Computed values

## Ru in #194, triangular Ru_10 island on the (0001) face, unreconstructed, one layer high on the crystal's own sites, 6×6 cell, bounded by A steps (square microfacets)
DFT-PBEsol results
energy gain upon relaxation: 1.32 eV
avg. in-island bond length ⟨d⟩: 2.619 Å
average elevation Δz above the pristine terrace: 1.99 Å